With HSE06 hybrid DFT, we obtain for the S_P defect (site 1 of 3) in AsIn3P2 (No. 1) (sublattice concentration 1/12) (remark: doubtful) a substitutional energy of 0.40 eV. With rev-vdW-DF2, we obtain for BaSrCu3O5 (Amm2) a density of states N(E) averaged over approximately E_F ± 0.4 eV of 0.289 states/eV per atom. With HSE06 hybrid DFT, we obtain for Mn7Zr6(10-11) (No. 166) (4.2 Å slab) a density of states N(E) averaged over approximately E_F ± 0.2 eV of 0.754 states/eV per atom. With HSE06 hybrid DFT, we obtain for the Sb_Te defect in Cd2HgSe2Te (No. 156) (sublattice concentration 1/4) a calculated E_LUMO − E_HOMO of 0.000 eV. Calculations on Pb substituting for Ag (5-fold site) in Ag2HPO4 (P3112) (1 in 6) with GGA-PBEsol yield a substitutional energy of -0.98 eV. Calculations on the Ag_Ir defect in Al5IrTi (No. 123) (sublattice concentration 1/4) with DFT-LDA (remark: doubtful: it includes the strain energy of another functional's geometry) yield a substitutional energy of 2.85 eV. With vdW-DF2, we obtain for the Hf_Ti defect (8-fold site) in Mn5Si3-type Si3Ti5 (sublattice concentration 1/30) a density of states N(E) averaged over approximately E_F ± 0.4 eV of 0.741 states/eV per atom. With PET-MAD-S 1.6+D3(BJ) (machine-learned potential), we obtain for Se substituting for Sb (site 2 of 8) in Ga5Al3Sb8 (Cm) (1 in 24) a substitutional energy of -0.15 eV. With rev-vdW-DF2, we obtain for a 2D slab of BiSbSeTe2 (No. 166) (1 monolayer) (remark: doubtful) an E_vac − E_VBM of 5.33 eV. With GGA-PBEsol, we obtain for the Pd_Pt defect (next to 4 Mo and 8 W) in ordered W1.5Mo1.5Pt (No. 99) (sublattice concentration 1/8) a substitutional energy of 0.80 eV. Calculations on NbRb3S2Te2 (No. 42) with HISS yield a Voigt–Reuss–Hill shear modulus of 5.73 GPa, a Young's modulus (Voigt–Reuss–Hill average) of 14.97 GPa, a frequency of the highest optical mode at Γ in the computed cell of 462.6 cm-1, a Poisson's ratio (Voigt–Reuss–Hill average) of 0.306, a longitudinal wave velocity of the polycrystalline aggregate of 2.408 km s⁻¹ and a polycrystalline transverse sound velocity of 1.273 km s⁻¹. Calculations on C2Nb2Ti(110) (No. 15) (17.8 Å slab) with GGA-PBEsol yield a surface formation energy of 3.42 J m⁻². Calculations on the neutral V_Cs defect in AuCs3O (No. 194) (30-atom simulation cell, with respect to the elemental phases) with SevenNet-0 (machine-learned potential) yield a formation energy of 1.21 eV. With GGA-PBEsol, we obtain for Ge2Rh3Zr (No. 194) (remark: without LO-TO splitting) a highest Γ-point phonon frequency of 253 cm-1. Calculations on the neutral V_As defect (site 1 of 5) in As10Te3 (No. 166) (As-rich environment, 52 atoms per supercell) with r2SCAN+D3(BJ) yield a formation energy of 1.29 eV. Calculations on the neutral Zn_Mg defect (site 3 of 3) in Cd2Mg3O8Zn3 (No. 156) (48-atom simulation cell, with respect to the elemental phases) with MACE-MPA-0 (machine-learned potential) yield a formation energy of 2.34 eV. With HSE06 hybrid DFT, we obtain for the neutral V_At defect (site 3 of 3) in At6LaLi3 (No. 5) (30-atom simulation cell) a calculated largest gap near E_F of 2.662 eV, a calculated E_LUMO − E_HOMO of 0.839 eV, a net magnetic moment of the simulation cell (spin only) of 1 μ_B and a maximum local spin moment of 0.296 μ_B. With vdW-DF-C09, we obtain for TiZn3(0001) (No. 194) (10.7 Å slab) a work function φ of 3.76 eV. Calculations on CuPtW(100) (No. 129) (6.9 Å slab) with BEEF-vdW (remark: doubtful: it includes the strain energy of another functional's geometry) yield a surface formation energy of 2.42 J m⁻². With GGA-PBEsol, we obtain for Sn substituting for Ga (next to 3 As and 1 P) in Ga3AlPAs3 (Pmm2) (1 in 12) a substitutional energy of 1.48 eV. With r2SCAN+SOC, we obtain for the neutral V_S defect in S2Sc4Se (No. 166) (28-atom simulation cell, with respect to the elemental phases) a formation energy of 4.80 eV. Calculations on As2CaP4Sr (No. 1) with SOGGA11-X (remark: doubtful: it includes the strain energy of another functional's geometry) yield a mixing enthalpy with respect to P-1 CaAsP2 and P-1 SrAsP2 of 6.441 meV/atom. Calculations on ordered CdS0.25Se0.75(010) (No. 12) (3.9 Å slab) with PET-OMat-S (machine-learned potential) yield a surface formation energy of 0.27 J m⁻². Calculations on Ca2HgI4 (No. 166) with PET-OMat-S (machine-learned potential) (remark: doubtful: it includes the strain energy of another functional's geometry) yield a formation energy from the elements of -1.49 eV/atom.